## (11-20) NiAs-type chromium antimonide surface, thickness t = 4.0 Å
revPBE results
DOS near EF (about ±0.4 eV): 0.470 states/eV per atom
spin polarization near EF: 65.37 %
largest local spin magnetic moment μ_spin: 3.545 μ_B

## rhombohedral NbTa4C5 (R-3m), boron substituting for carbon (B_C) (site 2 of 3), 20% B doping
GGA-PBEsol results
DOS near EF (about ±0.4 eV): 0.318 states/eV per atom